Ga4As3N (space group P-43m) by PBEsol (remark: doubtful) → density of states within about 0.2 eV of the Fermi energy 0.091 states/eV per atom
fcc nickel, initially FCC by LDA → density of states within about 0.2 eV of the Fermi energy 1.585 states/eV per atom, average electron speed at the Fermi level 3.007 10⁵ m/s, spin polarisation in the vicinity of the Fermi level -79.73 %, G_VRH 113.9 GPa, Hill-averaged Young's modulus 298.0 GPa, C11 353.4 GPa; vs experiment: shear modulus 76 GPa (typical value), Young's modulus 214 GPa (fcc), C11 250 GPa (rounded values)